Computed values

Calculations on interstitial P at the Σ7 (321)[-111] symmetric tilt grain boundary in bcc W (one P atom per 0.38 nm² of boundary, pulled along its normal at 0 K with the lateral lattice held, 60-site bicrystal 5.5 Å across at its narrowest with boundaries 13 Å apart, strain counted from the clean bicrystal's length) with r²SCAN yield a distance between the W-W neighbours that the load stretches most (at 0% strain) of 2.92 Å and a largest void radius at 0% strain (measured to the nearest nucleus) of 2.2 Å.